First-principles data

## ordered In₀.₅Ga₀.₅As₀.₂₅Sb₀.₇₅ [Pmm2], under biaxial strain of +2% in the (100) plane, other dimensions fixed
SevenNet-0 (machine-learned potential) results
total energy per atom referenced to zero strain: 6.800 meV atom⁻¹
mean in-plane normal stress in the tension-positive convention: 1.653 GPa